First-principles data

With HSE, we obtain for RbAcTe₂ [P6₃/mmc, hexagonal] a formation energy from the elements of -1.72 eV/atom.